First-principles data

When SiFI₂ on the mixed nickel/silicon-terminated NiSi (111) surface is calculated with optB88-vdW//rev-vdW-DF2 (remark: the same calculation in rev-vdW-DF2 missed its lab check), the formation energy (against HF(g), SiH4(g), HI(g) and H2(g)) is -4.10 eV.